- monoclinic PdAu<sub>3</sub>Sn<sub>6</sub>(001) surface (P2<sub>1</sub>/c, monoclinic), 19.2 Å thick: PBEsol (remark: doubtful) electronic density of states near the Fermi level (within about 0.2 eV) 0.387 states/eV per atom
- rhombohedral ScPt<sub>3</sub>Ga<sub>3</sub>(10-11) surface (R-3, rhombohedral), 11.0 Å thick: HISS electronic density of states near the Fermi level (within about 0.2 eV) 0.288 states/eV per atom
- monoclinic MoIr<sub>5</sub>(010) surface (C2/m, monoclinic), 7.7 Å thick: HSE12+SOC electronic density of states near the Fermi level (within about 0.2 eV) 0.684 states/eV per atom
- orthorhombic VCo<sub>5</sub> (Cmmm, orthorhombic): SCAN+rVV10 (remark: doubtful) electronic density of states near the Fermi level (within about 0.2 eV) 0.664 states/eV per atom, degree of spin polarisation around E<sub>F</sub> -56.89 %, largest single-site spin moment (m<sub>max</sub>) 1.711 Bohr magnetons
- Zr3O (P6322): PBEsol electronic density of states near the Fermi level (within about 0.2 eV) 0.706 states/eV per atom
- Ag4Al3 (R-3m), (11-20) surface, 5.8 Å film: SCAN+rVV10 (remark: doubtful) electronic density of states near the Fermi level (within about 0.2 eV) 0.283 states/eV per atom
- monoclinic Sc<sub>6</sub>PAs<sub>5</sub>(010) surface (C2/m, monoclinic), 17.1 Å thick: SG4 electronic density of states near the Fermi level (within about 0.2 eV) 0.200 states/eV per atom
- hexagonal Nb<sub>2</sub>GaN (P6<sub>3</sub>/mmc, hexagonal): PBEsol electronic density of states near the Fermi level (within about 0.2 eV) 0.418 states/eV per atom, G<sub>VRH</sub> 91.64 GPa, Young's modulus E in the Hill approximation 236.8 GPa, C<sub>11</sub> 283.6 GPa, C<sub>12</sub> 96.79 GPa, C<sub>13</sub> 173.3 GPa